PBEsol gives tetragonal Al4Ga3ZnSr2 (space group P-4m2) (using the La2ZnGa3Al4 cell parameters) a phonon-limited basal-plane resistivity at 300 K of 16.48 uOhm cm, a 300 K lattice-scattering resistivity along c of 99.96 uOhm cm, a λ of 0.333 and an average distance an electron travels between collisions at 300 K of 10.54 nm.

r2SCAN gives LaAgAl6 (space group P4/mmm) (on the lattice of SrAgAl6) a phonon-limited basal-plane resistivity at 300 K of 28.37 uOhm cm, a 300 K lattice-scattering resistivity along c of 50.30 uOhm cm, a λ of 0.420 and an average distance an electron travels between collisions at 300 K of 8.096 nm.